## Ba2TiNbO6 (Fm-3m)
SevenNet-l3i5 (machine-learned potential) results
remark: without LO-TO splitting
highest zone-center phonon frequency: 620 cm⁻¹